First-principles data

A bismuth-on-cerium substitution in ceria (CeO₂) (space group Fm3̄m) was studied in DFT (r2SCAN), where its Bader charge on Bi for defect charge state q = +1 equals 2.54 e and its Bader charge on Bi for defect charge state q = -1 equals 2.06 e.